Calculated properties

crystal; space group; case; functional; remark; result
orthorhombic perovskite LaO₃Y; -; lutetium replacing lanthanum, 25% Lu doping; hybrid DFT (HSE06); -; "theoretical largest energy gap near the Fermi level 6.022 eV; theoretical HOMO-LUMO energy gap ΔEHL 6.022 eV"
Al₅CoMn₄; P4/mmm; (110) surface, 3.9 Å thick film; PBEsol+DMFT; -; "maximum long-time d-shell magnetic moment in the paramagnetic phase 3.489 μ_B; largest instantaneous d-shell moment m_inst 3.628 μ_B"
Hf₄MoPd; P4/mmm; (110) surface, 9.4 Å thick film; MACE-MPA-0 (machine-learned potential); -; surface energy per unit area 1.71 J/m²
O₂Si; C2/m; palladium replacing silicon (site 1 of 2), 1/12 substitution; TM; doubtful: it includes the strain energy of another functional's geometry; substitution energy E_sub 11.26 eV
ordered Ga₀.₂₅Al₀.₇₅As₀.₅Sb₀.₅; R3m; neutral gallium on the antimony site (next to 3 Al and 1 Ga), 32-atom host supercell, chemical potentials taken from the elemental phases; DFT (r2SCAN); doubtful; E_form 1.55 eV
BaVRuO6; P312; (11-20) surface, 10.2 Å film; r2SCAN+D3(BJ)-ATM; not the ground state; VBM depth below vacuum 5.60 eV
α-B; R-3m; O substituting for B (7-fold site), 1 in 48; DFT (r2SCAN); -; "net magnetic moment of the simulation cell (spin only) 1 μ_B; largest atomic spin magnetic moment 0.198 μ_B"
HInO₂; P2₁3; cadmium replacing indium, 1/8 substitution; r2SCAN+rVV10; -; substitution energy E_sub 3.32 eV
ClHf₂Pd₂Te₇; C2/m; closely spaced dopants; MACE-MPA-0 (machine-learned potential); doubtful: it includes the strain energy of another functional's geometry; defect pairing energy (negative when pairing is favourable) -0.124 eV
BaF₆Re; R-3m; (11-20) surface, 11.2 Å thick film; DFT-PBEsol; -; surface energy per unit area 0.20 J/m²
ordered AlP₀.₄Sb₀.₆; R3m; (11-20) surface, 8.3 Å thick film; hybrid DFT (HSE06); -; theoretical smallest valence-to-conduction band gap at the same k-point 1.721 eV
Pt₅Ru; P4/mmm; (110) surface, 3.9 Å thick film; HSEsol; -; WF 5.81 eV